DFT results

Compound	Space group	Functional	Remark	Mixing enthalpy with respect to P3m1 AlBN₂ and P3m1 ScBN₂ [meV per atom]
ordered Sc₀.₅Al₀.₅BN₂	P3m1	PET-MAD-S 1.6 (machine-learned potential)	doubtful: the cell and its end members may not have kept one structure	40.89